r2SCAN+SOC run on Ra2CuPoO6 in Fm-3m, No. 225, point defect Sb_Po, 1 in 4 (remark: doubtful: it includes the strain energy of another functional's geometry) finished: substitution energy E_sub = -2.35 eV
MACE-MPA-0 (machine-learned potential) run on wurtz-stannite Ag2CdSiS4, point defect Sn_Si, 1 in 4 finished: substitution energy E_sub = 0.96 eV